Calculated properties

According to PET-MAD-S 1.6 (machine-learned potential), the (0001) face of 4H-Ag (16.3 Å film) has a surface energy of 0.9 J/m2. In experiments on Ag (Fm-3m), the mean surface energy is 1.14 J/m² (crystal-vapor).